{"formula": "Bi₂TeS₂", "sg": "R3̄m, No. 166", "xc": "r2SCAN+D3", "calculated band gap [eV]": 1.42}
{"formula": "strontium lanthanum gallium oxide (SrLaGaO₄)", "sg": "I4mm, No. 107", "xc": "DFT-HSE06", "calculated band gap [eV]": 4.78}